DFT results

At the r2SCAN+rVV10 level, ZrPbO4 [I4_1/a, no. 88] shows a surface energy γ of the (001) face with its energetically favored termination of 1.229 J m⁻². According to DFT-r2SCAN, the (221) surface of CaNbO4 [P-1] has an E_surf of 0.8 J m⁻². At the DFT-r2SCAN level, the (102) surface of Li2ZnF4 [P4122] shows an E_surf of 0.6 J m⁻². According to DFT-r2SCAN, Ta8FeLi7O24 [P1, no. 1] has a volume per atom of 10 Å^3/atom. At the r2SCAN+rVV10 level, AlZnSbTe [R3m, no. 160] shows a bulk modulus B of 54 GPa. At the r2SCAN+rVV10 level, Zr3GeTe3 [I4_132, no. 214] shows a surface energy for the energetically favored orientation and termination of 0.73 J m⁻² and a work function Φ for the most stable facet and termination of 4.41 eV. At the DFT-r2SCAN level, the (010) surface of Cu2CdSnTe3S [Cm] (remark: on (010), C next to Cd and Cu, H to Cu and Te) shows a dissociative chemisorption energy of CH4 with fragments on neighbouring sites at the r²SCAN level of 1.41 eV. According to learned potential, on a structure that it relaxed and DFT didn't, the (001) surface of Ruddlesden-Popper Sr3Mo2O7 [I4/mmm] (slab: large) has a machine-learning force field (MLFF) adsorption energy ΔE_ads of N at a geometry relaxed only with the MLFF of 1.94 eV. At the DFT-r2SCAN level, the (112) surface of Sr3Bi4 [Cmcm] shows an E_surf of 0.4 J m⁻². At the DFT-r2SCAN level, RhSnTe [Pbca] shows a bulk modulus B of 104 GPa. According to DFT-r2SCAN, antifluorite Rb2O has a shear modulus μ of 11 GPa and a Young's modulus of elasticity of 28 GPa. According to DFT-r2SCAN, the Rh3Ni3Ti2 (112) surface [Pmmm, no. 47] has a ΔE_ads of undissociated H2O at the r²SCAN level of -0.84 eV. According to r2SCAN with spin-orbit coupling, by independent particles and with the shift to HSE06's gap, at long wavelengths, Ba3SiO5 [I4/mcm, no. 140] (gap: HSE06, wavelength: 589, thickness: 500) has a n(0) (IPA, with SOC) of 1.84 and a Δn(ω→0) (IPA+SOC) of 0.009. According to r2SCANh, Ag2HgGeTe4 [I-4] has a net magnetization of 0.0 μB per atom. According to r2SCAN+rVV10, HgMg2S3 [Cmc2_1, no. 36] has a formation energy of -1.2 eV/atom. According to DFT-r2SCAN, SrYCuS3 [Pnma] has a net magnetization of 0.0 μB per atom. At the r2SCAN+U level, Mo16NiMg7O32 [C2, no. 5] shows a net magnetization of 0.0 μB per atom. At the r2SCAN+D4 level, the ZrGa2I6 (10-14) surface [R-3, no. 148] shows an E_surf of 0.1 J m⁻². According to DFT-HSE06, InSiS3 [R-3, no. 148] has a calculated bandgap energy of 2.3 eV. At the DFT-r2SCAN level, the Ti2SiC MAX phase (10-10) surface (remark: on (10−10), with the saddle 0.51 eV below the gas) shows a r2SCAN E_act for surface dissociation of H2O (gas-phase initial state) of 0.00 eV. According to the study of doping limits (r2SCAN, against HSE06's band edges), β-NaFeO2-type ZnGeN2 has an n-type dopability limit below the conduction-band minimum (CBM) of -0.02 eV, a p-type Fermi level limit above E_v of 1.24 eV and a higher of the two doping limits, each measured into the gap from its band edge of 1.24 eV. At the DFT-r2SCAN level, AgBaP [P6_3/mmc, no. 194] shows a bulk modulus B of 56 GPa. According to r2SCAN+rVV10, NaGaP [C2/m] has a shear modulus μ of 33 GPa and a Young's modulus of elasticity of 81 GPa. At the DFT-HSE06 level, SnAu3P7 [P2_1/m, no. 11] shows a calculated E_g^dir of 0.76 eV and a calculated band gap in the presence of spin-orbit coupling of 0.47 eV.